DFT results

[DFT (r2SCAN)] SbP2O7 [Pna2_1, orthorhombic], Sb-121 Mossbauer data: mean IS (vs. InSb) = 0.36 mm/s